Computed values

Cd₂Zn₃S₄Se [I-4m2, No. 119], (100) facet, t_film = 7.9 Å / HSE06 hybrid DFT / ionization energy 6.48 eV
Sn3Te [P4/mmm], Pb substituting for Sn (next to 4 Sn and 2 Te), 1 in 24 / r2SCAN meta-GGA / lattice constant a 4.397 Å / lattice constant c 6.242 Å / mean distance from the doped site to its 6 nearest neighbours 3.177 Å / change in volume per atom 0.574 %